{"compound": "P42/nmc HfO2(001) on P63mc CdSe(10-10)", "method": "r2SCAN+rVV10", "work of separation [J/m²]": 0.498, "shortest distance across [Å]": 2.29, "interface dipole [eV]": 0.0815}
{"compound": "AgScO2(0001) [R-3m]/AlInN2(110) [Pmc21] [wurtzite (10-10)] interface, fit 2", "method": "r2SCAN+rVV10", "work of separation [J/m²]": 2.06, "shortest distance across [Å]": 2.11, "interface dipole [eV]": -0.857}